First-principles data

r²SCAN gives magnesium-doped ZrO₂ in the polar Pca2_1 phase, Mg on 3.12% of cation sites with compensating V_O on 1.56% of O sites ((111) film at +3% biaxial strain, one quasi-random Zr31MgO63 cell) (remark: not checked against measurements; the polar phase is strongly distorted) a unit-cell parameter a of 5.354 Å, a b of 5.135 Å and a lattice parameter c of 5.145 Å.
TASK gives Li₂PtGa (F4̄3m) (remark: not checked against measurements) a ρλ at constant λ of 8.71 ×10⁻¹⁶ Ω m².
LDA on r2SCAN+rVV10 geometries gives an unsupported 8-cation-layer HfO₂ (1̄01) slab cleaved from the monoclinic P21/c phase (with 1 × (3 O replaced by 2 N) on each face per 35 Å² cell) (remark: not checked against measurements) an E_surf (mean of both faces, relative to the crystal and free NH3 and H2O at 0 K) of 3.8 J/m2, an energy with respect to the bulk monoclinic (P21/c) phase and isolated NH₃ and H₂O molecules at 0 K of 1020.2 meV per cation, an energy to replace 3 O of the bare film with 2 N, using NH₃ and producing H₂O (negative if favored) of 4.451 eV and an unsigned vacuum potential jump ΔV_vac between opposite faces of 0.00 eV.
rev-vdW-DF2 gives the band of the Si-N stretch of NH2 bonded to Si (mixed with the motion of the slab's own bonds; 2 modes per cell) at the reacting site before the step N-MoF5* + NH3 → N-MoF4(NH2)* + HF (earlier: MoF6 binds at N-H and loses F as HF; one surface proton had also moved) on β-Si₃N₄(0001) with NH₂ and NH coverages of 6.0 and 6.0 nm⁻² (1.5 nm² cell) (remark: such values missed their lab check in r2SCAN+rVV10) a harmonic freq. (intensity-weighted avg.) of 840 1/cm.
r2SCAN molecular dynamics predicts that a recoiling O atom in Si2N2O (sinoite structure, axes c < b < a, bonded to 2 Si, 200-atom cell at 0 K, kicked along [0.34 -0.12 -1], 70° from pointing at a bonded neighbour, on a line that passes 0.9 Å from the N atom 3.4 Å ahead) has a maximum kinetic energy of any atom other than the PKA at a recoil energy of 9.95 eV of 1.0 eV, a maximum kinetic energy of any atom other than the PKA at a recoil energy of 10.9 eV of 0.4 eV and a maximum kinetic energy of any atom other than the PKA at a recoil energy of 11.9 eV of 0.5 eV.
r²SCAN predicts that an Cu atom inserted into amorphous HfO₂ (Fermi level at mid-gap) (remark: not checked against measurements; a learned potential made the glass) has a most stable charge state of 1 e.
r2SCAN-D4//ωB97X-D3(BJ) predicts that the gas-phase ion-pair formation e⁻ + FeCp(SiH3)(CO) → Fe(SiH3)(CO)⁺ + Cp⁻ + e⁻ (remark: not checked against measurements; a ground state's spin is unsure) has a thermochemical reaction threshold ΔE(0 K) of 9.47 eV.
PBEsol gives a two-dimensional NbOBr₂ monolayer with the NbOI₂-type lattice (at +1% biaxial strain, in a form with no polar shift, on the polar form's lattice) (remark: not checked against measurements) an energy referenced to the polar configuration of 58.72 meV per 8-atom cell.